First-principles data

Task: estimate the RPBE//rev-vdW-DF2 result for the reaction CH3OH* → CH3O* + H* on Mo(110) precovered with 10.7 F per nm² (1.12 nm² cell) (remark: not checked against measurements; the layer rearranges into a lower form than its reference; the layer has a lower arrangement that the search missed).
Answer: ΔE of reaction with adsorbates at infinite separation -1.37 eV

Task: estimate the rev-vdW-DF2 result for the reaction CCHCHCHO* → CCHCHCO* + H* on Ru(10-11) (remark: not checked against measurements).
Answer: ΔE of reaction with adsorbates at infinite separation -0.43 eV

Task: estimate the rev-vdW-DF2//r2SCAN+rVV10 result for the reaction O-[C5H13O2Si]* + Hf(MeCp)2Me(OMe) → O-Hf(MeCp)2(OMe)* + [C5H13O2Si]Me* (Hf(MeCp)2Me(OMe) = methoxo(methyl)bis(methylcyclopentadienyl)hafnium) at a full inhibitor layer of trimethoxy(propyl)silane (bound by Si(nPr)(OMe)3 + H* → SiC5H13O2* + CH4O; 2.5 per nm²), less one molecule per cell, on a-HfO2 (6.7 OH/nm²) (slab cell with a surface area of 1.19 nm²) (remark: not checked against measurements; a spectator ligand has slipped on or left its metal; one patch of a glass that a learned potential made).
Answer: energy of the adsorbed products relative to the separated reactants 0.27 eV

Q: What does r2SCAN+rVV10 give for the reaction OctSH → C8H17S* + H* (by S-H scission, opening one of the surface's Si-O bonds; OctSH = 1-octanethiol) on methylated amorphous SiO2 with 2.8 Si-CH3/nm² and 1.4 OH/nm² (model of SiOCH) (slab cell with a surface area of 2.90 nm²) (remark: not checked against measurements; one patch of a glass that a learned potential made; the slab may have a lower form)?
A: The energy of the adsorbed products relative to the separated reactants is -0.59 eV.

Q: What does rev-vdW-DF2 give for the Langmuir–Hinshelwood step cyclo[CCCH2CHCHCHCH2CH](a) + O(a) → cyclo[CCCH2CHCHCCH2CH](a) + OH(a) over Rh(211) (remark: not checked against measurements)?
A: The ΔE of reaction with adsorbates at infinite separation is 0.25 eV.

Task: estimate the r2SCAN+rVV10 result for the reaction SiH2Cl* → SiHCl* + H* (decomposition of an adsorbed fragment; the group's H moves to a surface Si atom that is bonded to its site, and its Si atom bonds to a surface Si atom that is bonded to its site) at neighbouring atoms of two dimers in one row (Si-SiH2Cl and Si-Cl) on otherwise clean Si(001)-2×1 (2.36 nm² cell) (remark: not checked against measurements; a bare dimer is flat rather than buckled in some state; a structure isn't fully relaxed; its electronic state is in doubt).
Answer: ΔE_rxn, product at the best site found -1.03 eV

Task: estimate the rev-vdW-DF2//r2SCAN+rVV10 result for the reaction BuSH → SBu* + H* (by S-H scission, opening one of the surface's Si-N bonds; BuSH = butanethiol) on β-Si3N4(0001) slab carrying 6.0 OH and 6.0 NH surface groups per nm² (slab cell with a surface area of 1.50 nm²) (remark: not checked against measurements; the slab has a lower form).
Answer: energy of the adsorbed products relative to the separated reactants 1.12 eV

Task: estimate the RPBE//rev-vdW-DF2 result for the reaction CH2OH* → HCHO* + H* on Ir(111) (remark: not checked against measurements).
Answer: ΔE of reaction with adsorbates at infinite separation 0.12 eV

Task: estimate the rev-vdW-DF2 result for COH* → CO* + H* on the Al-terminated RuAl(100) surface (remark: not checked against measurements).
Answer: ΔE of reaction with adsorbates at infinite separation -0.90 eV